wurtzite GaN, fluorine incorporated on the nitrogen sublattice complexed with iron incorporated on the gallium sublattice, charge +1, spin 2, about Cs symmetry, nucleus: Ga with 4 N at 1.94 to 1.96 Å, 2.88 Å from the atom with the most spin, mean of 2 alike by HSE06 (remark: the isotropic part lacks core polarization) -> isotropic ⁶⁹Ga hyperfine coupling a 9.12 MHz, axial ⁶⁹Ga hyperfine coupling b (A∥ = a + 2b) 0.82 MHz
SiHCl3 adsorbed on the CO-precovered Si-terminated CoSi2(111) surface (3.6 CO/nm²), 1.12 nm² cell by rev-vdW-DF2 (remark: this method missed its lab check on clean surfaces) -> adsorption energy (negative if bound) -0.46 eV, change in adsorption energy from the clean surface (positive if weaker) -0.07 eV
hydroxylated (101) face of α-cristobalite SiO2 with 4.9 OH nm⁻² present as single silanols, band of the Hf-O stretch of OH bonded to Hf and In (one mode per cell) at the reacting site after the step Hf-O-H* + InMe3 → Hf-O-InMe2* + CH4 (earlier: HfCl4 binds at O-H and loses Cl as HCl, then H2O replaces the grafted group's Cl with OH, releasing HCl (three times)), 1.6 nm² cell by rev-vdW-DF2 (remark: such values missed their lab check in r2SCAN+rVV10; the product may have lower forms) -> harmonic wavenumber 542 cm-1
HfO2 [Pca21], Lu on Hf's site, charge 0, spin 1/2, about C1 symmetry, nucleus: Lu with 7 O at 2.13 to 2.43 Å, part of the defect, 4.66 Å from the atom with the most spin by HSE06 (remark: a lower, rearranged state exists; the defect's images may have set the spin's place; the electron may be partly the host's own; the isotropic part lacks core polarization) -> isotropic ¹⁷⁵Lu hyperfine coupling a -1.79 MHz, axial ¹⁷⁵Lu hyperfine coupling b (A∥ = a + 2b) 9.03 MHz
Si substituting for Ru at the Σ3 (112)[1-10] symmetric tilt grain boundary in CsCl-type RuAl, substituting on the most compressed Ru site, one solute atom per 0.87 nm² by r2SCAN (remark: not checked against measurements; the host has moments that may be an artifact) -> segregation energy from a substitutional site in bulk RuAl (negative if bound) 0.49 eV
bixbyite Y2O3, silicon incorporated on the yttrium sublattice complexed with silicon incorporated on the yttrium sublattice, charge +2, C1 symmetry, local vibrational mode: the 3rd highest of 8 by r2SCAN (remark: its lab check passed, but had no case like this) -> harmonic wavenumber 792 cm-1, harmonic wavenumber (³⁰Si in place of ²⁸Si at both of the defect's Si) 784 cm-1
Ga-Zn-O in the amorphous phase (Ga:Zn at. ratio 1:5), Zn atom (with a share of the trapped electrons; neighbours O at 1.95, 1.97 and 2.06 Å; nearest metal Zn at 2.52 Å; 4.14 Å from the defect) at interstitial H (charge -1; as a hydroxyl; nearest metals Zn at 2.3 Å, Zn at 2.4 Å, Zn at 2.6 Å, Ga at 2.6 Å and Zn at 2.6 Å) by r2SCAN ΔSCF (remark: not checked against measurements; a learned potential made the glass; metals trap two of the electrons, and in HSE06 such forms are almost never as stable as charge +1; includes a lasting rearrangement of the glass; without the cell's charged background, about 0.2 eV higher per unit of positive charge) -> core-level Zn 2p binding-energy shift (relative to its element's mean in the defect-free film) 0.16 eV
TiO2(110) (rutile, clean surface), C atom (in C5H7O2; bonded to H and 2 C) of reacted acetylacetone (enol) (split into C5H7O2 (on Ti) and H (on O)), coverage 0.87 per nm² by HSE06 ΔSCF on r2SCAN+rVV10 geometries (remark: not checked against measurements; other products may be lower) -> core-level C 1s binding-energy shift (relative to C bonded to H and 2 C in gaseous Hacac) -0.05 eV
In2O3 with an amorphous structure, In atom (bonded to 7 O; to 6 O without the defect; 3.93 Å from the defect) at an O vacancy (charge +2; the missing O was bonded to 3 In; nearest metals In at 2.3 Å, In at 2.3 Å, In at 2.6 Å, In at 3.0 Å and In at 3.5 Å) by r2SCAN (remark: not checked against measurements; a learned potential made the glass; includes a lasting rearrangement of the glass; without the cell's charged background, about 0.2 eV higher per unit of positive charge; with the core hole its sign may differ) -> initial-state In 1s binding-energy shift (relative to its element's mean in the defect-free film) 0.33 eV, initial-state In 1s binding-energy shift (relative to the same atom without the defect) 0.01 eV
splitting of surface-bound SiH2Cl2 into adsorbed SiH2Cl and one chlorine adatom on the silicon-terminated (10-12) face of TaSi2 precovered with 7.9 bromine atoms per square nanometer, 1.53 nm² cell by harmonic transition-state theory on rev-vdW-DF2 (remark: this method missed its lab check on clean surfaces' barriers; the layer has a lower arrangement that the search missed; the surface itself rearranges; the layer rearranges into a higher form than its reference, and a lower one may exist; may include a further rebuilding of the surface; only an estimate, as no saddle converged) -> log10 of the reaction probability per collision from the gas (300 °C, if the layer doesn't block it) -22.4
clean InP(110) surface, etch step CH3Cl(g) → CH3 (on 1 P) + Cl (on 1 In) (CH3Cl breaking its C-Cl bond), 1.47 nm² cell by transition-state theory on RPBE//r2SCAN+rVV10 (remark: not checked against measurements) -> log10 of the rate of crossing the barrier in s⁻¹ (from the gas at 1 Torr, per free site, 25 °C) -10.7, log10 of the rate of crossing the barrier in s⁻¹ (from the gas at 1 Torr, per free site, 250 °C) -5.3, log10 of the rate of crossing the barrier in s⁻¹ (from the gas at 1 Torr, per free site, 600 °C) -2.2
Si(001) surface with a 2×1 surface unit cell and Br termination, neutral N atom on Si's site, 2.36 nm² cell by HSE06-D3(BJ)//r2SCAN+rVV10 (remark: r2SCAN+rVV10 missed its lab check; includes a rearrangement of the surface; other bonds change too; the dopant has lost some of that site's bonds) -> segregation energy from the ninth atomic layer to the top atomic layer (negative if favourable) -0.68 eV
TaB2 [P6/mmm], Y on Ta's site by r2SCAN -> Bader charge of Y 1.50 e, magnetic moment of Y 0 μB, relaxation volume 6.2 Å³, shortest Y-B distance 2.48 Å, shortest Y-Ta distance 3.11 Å
mixed adlayer of H2S, SH and H on sphalerite-structure ZnS(110), formed by adsorbing one molecule per top-layer Zn and dissociating a third of the molecules, band of the rock of CH3 bonded to Si (mixed with the antisymmetric Si-C stretch of CH3 bonded to Si; the 3rd highest in wavenumber of 3 such; 2 modes per cell) at the reacting site after the step S-H* + SiMe3(NMe2) → S-SiMe3* + HNMe2, 1.2 nm² cell by r2SCAN+rVV10 (remark: the product may have lower forms) -> harmonic wavenumber (intensity-weighted mean) 689 cm-1, harmonic wavenumber with D in place of H 537 cm-1
rutile SnO2 [P42/mnm], Ru on Sn's site, net spin 3 μB at charge +1 and 2 μB at charge 0 by DD-r2SCAN + one-dimensional multiphonon theory with HSE06 coupling (remark: other routes probably dominate; such values missed their lab check badly, and real capture can be far faster) -> direct multiphonon capture cross-section at 300 K (electron capture at charge +1) 8.9e-21 cm²
amorphous In-Ga-Zn oxide (In:Ga:Zn = 5:1:3), O atom (bonded to 2 In and 2 Zn; 3.09 Å from the defect) at an O vacancy holding one H (charge +1; as H on metal; the missing O was bonded to 1 In, 1 Ga and 1 Zn; nearest metals Ga at 1.7 Å, Zn at 1.8 Å, In at 2.3 Å, Zn at 3.4 Å and In at 3.5 Å) by r2SCAN (remark: not checked against measurements; a learned potential made the glass; without the cell's charged background, about 0.2 eV higher per unit of positive charge; with the core hole its sign may differ) -> initial-state O 1s binding-energy shift (relative to its element's mean in the defect-free film) 0.29 eV, initial-state O 1s binding-energy shift (relative to the same atom without the defect) 0.07 eV
regular Si-Si bond near the interface of SiO2 on relaxed Si0.25Ge0.75(001), 0.7 Å into the Si0.25Ge0.75 from interface 2, total charge 0, reaction: Si-Si + NH3 → Si-NH2 + H-Si by r2SCAN+rVV10 (remark: one path at one site in one model; an end point may not be fully relaxed; not checked against measurements) -> energy of the transition state relative to the neutral site alone and NH3 in the gas 2.08 eV, energy of the final state relative to the neutral site alone and NH3 in the gas -0.02 eV
reaction MoOCl4* + SiI3* → MoOCl3* + SiClI3* on Mo/Si-terminated tetragonal MoSi2(110) by RPBE//rev-vdW-DF2 (remark: close to its periodic image, so may depend on the cell's size) -> activation barrier from the separately adsorbed reactants 1.29 eV
tetragonal MgZnSe2 [P-4m2, no. 115], chromium incorporated on the magnesium sublattice, an ordered alloy by r2SCAN+rVV10 -> Bader charge of the Cr atom (defect charge +2) 1.29 e, Bader charge of the Cr atom (defect charge +1) 1.25 e, Bader charge of the Cr atom (defect charge 0) 1.12 e, Bader charge of the Cr atom (defect charge -1) 0.80 e
wurtzite ZnO with Li on 16.7% of the cation sites and Al on 16.7% of the cation sites, stress-free, one quasi-random Zn32Li8Al8O48 cell, lowest unconstrained path found for polarization reversal in 48 formula units by HSE06 on r2SCAN+rVV10 geometries (remark: not checked against measurements) -> switching barrier 38.3 meV per formula unit
Ga2O3 with an amorphous structure, O atom (bonded to 3 Ga; 2.73 Å from the defect) at an O vacancy (charge 0; the missing O was bonded to 3 Ga; nearest metals Ga at 1.6 Å, Ga at 1.6 Å, Ga at 2.7 Å, Ga at 3.1 Å and Ga at 3.6 Å) by LAK on r2SCAN geometries (remark: such values missed their lab check; a learned potential made the glass) -> quadrupole coupling C_Q of ¹⁷O 5.85 MHz
clean NiO(100) surface, etch step *OH + *OH → *O + H2O(g) (H2O forming from OH and a neighbouring OH; once the site has reacted with 2 HBr), 1.38 nm² cell by HSE06-D3(BJ)//r2SCAN+rVV10 (remark: not checked against measurements; no Hubbard U; other bonds change too; the initial surface may have a lower form) -> reaction energy (to the separated products) 1.20 eV
gaseous TiCl4(AsH3), name: (arsine)tetrachlorotitanium by G0W0@ωB97X-D3(BJ)//ωB97X-D3(BJ) (remark: not checked against measurements) -> binding energy of occupied level 7 (counted from the highest, with levels of like energy grouped) 13.9 eV, binding energy of occupied level 8 (counted from the highest, with levels of like energy grouped) 14.4 eV, binding energy of occupied level 9 (counted from the highest, with levels of like energy grouped) 21.9 eV, binding energy of occupied level 10 (counted from the highest, with levels of like energy grouped) 24.6 eV, binding energy of occupied level 11 (counted from the highest, with levels of like energy grouped) 25.1 eV
amorphous InGaZnO4 (cooled at 3 K/ps), In atom (neighbours O at 2.04, 2.05, 2.09, 2.17 and 2.24 Å; nearest metal Ga at 3.06 Å; 2.64 Å from the defect) at interstitial H (charge +1; as a hydroxyl; nearest metals Ga at 2.4 Å, Zn at 2.5 Å, In at 2.6 Å, In at 3.1 Å and Zn at 3.1 Å) by r2SCAN (remark: such values missed their lab check, which had only other elements; a learned potential made the glass) -> quadrupole coupling C_Q of ¹¹⁵In 265 MHz, field-gradient asymmetry η 0.26
Zn-doped 4H-SiC (P6₃mc, 1.56% of Si sites substituted, 7.6×10²⁰ cm⁻³), periodic array of neutral dopants, site beside 4 C (hexagonal), at the undoped r2SCAN lattice, site symmetry 3m, no spin-orbit coupling by r2SCAN (remark: not checked against measurements; another form is close in energy, and other methods may prefer it) -> magnetic moment per dopant 1.99 μB, magnetic moment on Zn 0.17 μB, magnetic moment on Zn's neighbors 0.62 μB
polar orthorhombic HfO2 (space group 29) with cation-site Y at 6.25% and compensating O vacancies on 1.56% of the O sublattice, (001) film at +2% biaxial strain, one quasi-random Hf30Y2O63 cell, uniform polarization reversal with oxygen crossing the cation planes, through Pbcm by HSE06 on r2SCAN+rVV10 geometries (remark: not checked against measurements) -> switching barrier 202.3 meV per formula unit
AlH(CH3)2_ad → AlH(CH3)_ad + CH3_ad on I-precovered Al3Ti(110) (Al-term., 6.4 I_ad/nm²), 1.4 nm² cell by rev-vdW-DF2 (remark: this method missed its lab check on clean surfaces' barriers; the layer has a lower arrangement that the search missed; the surface itself rearranges; counts from the reactant's rearranged layer; any barrier to entering the layer is left out) -> energy of the transition state relative to the gas-phase reactant -0.42 eV
a shorted capacitor of wurtzite Al0.67Sc0.33N (0001) between Mo(110) electrodes, 8 cation planes thick, ordered alloy with zigzag chains of the rarer cation, bcc Mo strained to fit the film, abrupt single-domain model, with Nb in place of the metal of the electrode's first plane at its top interface, polarized away from the top interface, planes counted from the interface that the polarization points away from by r2SCAN+rVV10 (remark: not checked against measurements) -> out-of-plane polar cation-anion offset in cation plane 1 0.59 Å, out-of-plane polar cation-anion offset in cation plane 2 0.52 Å, out-of-plane polar cation-anion offset in cation plane 3 0.52 Å, out-of-plane polar cation-anion offset in cation plane 4 0.53 Å, out-of-plane polar cation-anion offset in cation plane 5 0.53 Å, out-of-plane polar cation-anion offset in cation plane 6 0.53 Å
In-Zn-O in the amorphous phase (In:Zn at. ratio 1:3), Zn atom (bonded to 4 O and 1 H; to 4 O without the defect; 1.88 Å from the defect) at an O vacancy with one H 3.9 Å away (charge -1; as H on metal; the missing O was bonded to 1 In and 3 Zn; the metals nearest to the vacant site are Zn at 1.5 Å, Zn at 1.7 Å, Zn at 1.8 Å, Zn at 2.6 Å and Zn at 2.9 Å) by LAK on r2SCAN geometries (remark: such values missed their lab check; a learned potential made the glass; metals trap two of the electrons, and in HSE06 such forms are almost never as stable as charge +1) -> quadrupole coupling C_Q of ⁶⁷Zn -18.0 MHz
amorphous solid Ru45Al30C25, melt-quenched, atoms at rest by PBEsol + Kubo-Greenwood (remark: the same calculation in r2SCAN missed its lab check on glasses; some light atoms bonded to each other; a learned potential made the glass) -> residual resistivity 265 μΩ cm
amorphous multicomponent oxide with In, Ga and Zn cations in a mole ratio of 5:1:6, O atom (bonded to 1 In, 1 Ga and 2 Zn at 1.83 to 2.35 Å), defect-free, quenched sample 5 by r2SCAN (remark: such values missed their lab check; a learned potential made the glass) -> quadrupole coupling C_Q of ¹⁷O -3.07 MHz, field-gradient asymmetry η 0.76
cluster of 3 Mg atoms on Ti(0001), lowest form found, unreacted with the surface by PBEsol (remark: the same calculation in r2SCAN+rVV10 missed its lab check; the program warned about an electronic state; the slab's magnetism may be an artefact) -> binding energy per atom against isolated adatoms (positive if bound) 0.03 eV, energy to detach one atom as an isolated adatom 0.08 eV, energy per atom relative to the bulk metal -0.46 eV, binding energy per atom against free atoms (positive if bound) 2.17 eV